optB86b-vdW on r2SCAN geometries run on MoSi2 (I4/mmm), Co migration by the vacancy mechanism, on Si's site, paired with a vacancy of Si, rich limits set by the pure elements or spontaneous vacancies, ignoring other compounds (remark: the same calculation in r2SCAN missed its lab check; may not be converged with the cell's size; an upper bound; diffusion in real samples may be far faster) finished: Q with thermal equilibrium vacancies (Mo-rich limit) = 2.08 eV, Q with thermal equilibrium vacancies (Si-rich limit) = 2.76 eV
PBEsol on r2SCAN geometries run on cubic ruthenium monosilicide (Pm-3m, cubic), vacancy-assisted titanium migration, substitutional on the Ru site, paired with a Ru vacancy, chemical potentials limited by the elemental phases or spontaneous vacancy formation, competing compounds neglected (remark: the same calculation in r2SCAN missed its lab check; an upper bound; sensitive to the numerical settings; diffusion in real samples may be far faster) finished: Q with thermal equilibrium vacancies (Ru-rich limit) = 5.03 eV, Q with thermal equilibrium vacancies (Si-rich limit) = 4.11 eV